Na3B3O5(OH)2 in Pnma by r²SCAN → valence-band separation Ev1 − Ev2 0.00 eV
BaTa2O6 in C2/m by r²SCAN → valence-band separation Ev1 − Ev2 0.09 eV
ReP3 in Pnma by r²SCAN → valence-band separation Ev1 − Ev2 0.00 eV
RbKIn2Te4 in I422 by r2SCAN+rVV10 → valence-band separation Ev1 − Ev2 0.00 eV
NaLi2Tl3Br6 in C2/m by r2SCAN+rVV10 → valence-band separation Ev1 − Ev2 0.44 eV
C12H6N4O2S in P-1 by r2SCAN+rVV10 → valence-band separation Ev1 − Ev2 0.00 eV
C22H28Cl6O2Sn2 in P-1 by r2SCAN+rVV10 → valence-band separation Ev1 − Ev2 0.62 eV
Li2SbAsS4 in Imma by r²SCAN → valence-band separation Ev1 − Ev2 0.13 eV
RbLiS in P4/nmm by r²SCAN → valence-band separation Ev1 − Ev2 0.00 eV
PbSb2O6-type SrSb2O6 in P-31m by r²SCAN → valence-band separation Ev1 − Ev2 0.09 eV
Sr2NiH4 in Pmmn by r²SCAN → valence-band separation Ev1 − Ev2 0.02 eV
BaSb2S4 in P2_1/c by r2SCAN+rVV10 → valence-band separation Ev1 − Ev2 0.00 eV
C12H34Cl6O14Tb2 in P-1 by r2SCAN+rVV10 → valence-band separation Ev1 − Ev2 0.00 eV
BaYSe2F in P4/mmm by r2SCAN+rVV10 → valence-band separation Ev1 − Ev2 1.23 eV
Rb2Zn(SeO3)2 in R-3m by r²SCAN → valence-band separation Ev1 − Ev2 0.03 eV
ScBe3As3 in R-3 by r²SCAN → valence-band separation Ev1 − Ev2 0.00 eV
Rb2BiMoO4(PO4) in Ibca by r²SCAN → valence-band separation Ev1 − Ev2 0.00 eV
SrSnO3 in P4/mbm by r²SCAN → valence-band separation Ev1 − Ev2 0.00 eV
DyBi2O4I in P4/mmm by r²SCAN → valence-band separation Ev1 − Ev2 0.20 eV
Pb2(OH)2BrCl in Cm by r²SCAN → valence-band separation Ev1 − Ev2 0.32 eV
Rb3KAu6S5 in P31m by r2SCAN+rVV10 → valence-band separation Ev1 − Ev2 0.00 eV
BaLaCl5 in C2/c by r2SCAN+rVV10 → valence-band separation Ev1 − Ev2 0.21 eV
C14H10ClN3O4 in P-1 by r2SCAN+rVV10 → valence-band separation Ev1 − Ev2 0.24 eV
CsF5 in P63/mmc by r²SCAN → valence-band separation Ev1 − Ev2 0.00 eV
CsKCdCl4 in P2_1/m by r2SCAN+rVV10 → valence-band separation Ev1 − Ev2 0.00 eV
SrNbO2N in Ima2 by r²SCAN → valence-band separation Ev1 − Ev2 0.80 eV
Mg3CrN4 in Pmn2_1 by r²SCAN → valence-band separation Ev1 − Ev2 0.08 eV
C11H21N3 in Cc by r2SCAN+rVV10 → valence-band separation Ev1 − Ev2 0.00 eV
LaGaO2S in P4mm by r²SCAN → valence-band separation Ev1 − Ev2 0.00 eV
KNaPrNbO5 in P4/nmm by r²SCAN → valence-band separation Ev1 − Ev2 0.37 eV
Bi4MgTe7 in P-3m1 by r2SCAN+rVV10 → valence-band separation Ev1 − Ev2 0.05 eV
Sr8As5I in I-4 by r2SCAN+rVV10 → valence-band separation Ev1 − Ev2 0.00 eV